First-principles data

We ran r²SCAN+D4 on the (0001) surface of Y4Rh3O4(OH)2Se2S2 in P-3m1 and found that its work function is 0.9 eV.

We ran r2SCAN on the (211) facet of intermetallic Ir2FeGa in Fm-3m, cubic and found that its work function is 4.6 eV.

When the (010) facet of La3InTe2 (lanthanum indium telluride) in Immm, orthorhombic is calculated with r²SCAN+rVV10, the work function is 3.3 eV.

When the (001) facet of Th2CoGe2 (thorium cobalt germanide) in C2/m, monoclinic is calculated with r2SCAN, the work function is 2.9 eV.